Within r2SCAN, CsCl-type ScAu is found to have an interband imaginary permittivity ε″ at 3 eV of 7.2 and an interband imaginary permittivity ε″ at 5 eV of 7.2.

ordered Mg2In2.5Al0.5 (space group P4/mmm) was studied in r2SCAN, where its real part of the dielectric constant at a wavelength of 633 nm equals -40 and its imaginary part of the dielectric function at 633 nm equals 29.

SrAg2BSe4 (space group I222) was studied in r2SCAN, where its electric field gradient V_zz at Ag equals 7.19 ×10²¹ V/m², its η_Q(Ag) equals 0.79, its electric field gradient V_zz at Sr equals -2.62 ×10²¹ V/m², its η_Q(Sr) equals 0.08, its Sr quadrupolar coupling constant C_Q (absolute value) equals 19.3 MHz and its highest NQR transition frequency for Sr equals 3.22 MHz.

HfTaTc2 (space group Fm-3m) was studied in r2SCAN, where its ⟨V_Bader⟩(Hf) equals 12.7 Å³, its ⟨V_Bader⟩(Ta) equals 14.7 Å³ and its ⟨V_Bader⟩(Tc) equals 19.3 Å³.